First-principles data

Q: What does PBE0-D3(BJ)//ωB97X-D3(BJ) give for the gas-phase dissociative electron attachment e⁻ + MoCl5(NHMe2) → MoCl5⁻ + HNMe2 (remark: not checked against measurements)?
A: The thermochemical threshold energy at 0 K is -2.95 eV.

Q: What does B2GP-PLYP-D3(BJ)//ωB97X-D3(BJ) give for the ionizing collision of an electron with a free PdOCl molecule producing PdCl + O⁺ + 2e (remark: not checked against measurements)?
A: The thermochemical threshold energy at 0 K is 16.02 eV.

Task: estimate the r2SCAN-D4//ωB97X-D3(BJ) result for the gas-phase dissociative electron attachment e⁻ + Ru(EtCp)Et → Ru(EtCp) + C2H5⁻ (remark: not checked against measurements).
Answer: thermochemical threshold energy at 0 K 3.55 eV

Q: What does CCSD(T)//ωB97X-D3(BJ) give for the gas-phase dissociative electron attachment e⁻ + CHFI2 → CHI2 + F⁻ (remark: not checked against measurements)?
A: The thermochemical threshold energy at 0 K is 1.04 eV.